Within LC-ωPBE-D3(BJ)/SMD//B3LYP-D4 with no outer waters, the aqueous equilibrium [SiO2(OH)2]²⁻ + C4H6O6 ⇌ [Si(C4H3O6)(OH)3]²⁻ + H2O (ligand, in any protonation state: L-tartrate) (remark: not checked against measurements, and ωB97M-V/SMD's mean absolute error on binding constants is 8.1 log units) is found to have a log K at 25 °C of 31.1.
An O atom (bonded to 3 In and 1 Zn at 1.98 to 2.22 Å) in amorphous In-Ga-Zn oxide (In:Ga:Zn = 10:1:1) (defect-free, quenched sample 3) was studied in r²SCAN with semicore states (remark: such values missed their lab check; a learned potential made the glass; the sign means little, as η is near 1), where its ¹⁷O C_Q equals -1.23 MHz.
Within PBE0-D3(BJ)/SMD//B3LYP-D4, the aqueous cleavage of the Ge-Ge bond of GeH2(OH)-GeH3 (a cluster model of germanium) by OH⁻ (3 further explicit waters, etchant at 1 mol/L, associative path) (remark: this method missed its lab check; ωB97M-V's barriers for Ge and SiGe are far above those from measured etch rates) is found to have a Δ‡G at 25 °C (greatest increase from the reactants or any preceding local minimum) of 75.3 kJ mol⁻¹ and a common logarithm of the transition-state theory (TST) rate per bond per second in 1 molar etchant at 25 °C of -0.4.
Within optB88-vdW//rev-vdW-DF2, the surface reaction AlH<sub>2</sub>_ads → AlH_ads + H_ads on single-crystal Mo(110) (remark: the same calculation in rev-vdW-DF2 missed its lab check; no saddle, as the path falls straight to the products; the top lies below the separated reactants or products) is found to have an energy of the highest point on the proposed path relative to the adsorbed reactant of -0.01 eV.